{"compound": "RbHI2", "space_group": "I4/mcm", "method": "HSE06", "electron effective mass m* [mₑ]": 0.31}
{"compound": "AgCuAl2", "space_group": "Pmm2", "system": "with the lattice vectors of AgCuZn2", "method": "r²SCAN+rVV10", "density of states within about 0.2 eV of the Fermi energy [states/eV per atom]": 0.178, "Fermi velocity averaged over the Fermi surface [10⁵ m/s]": 8.000}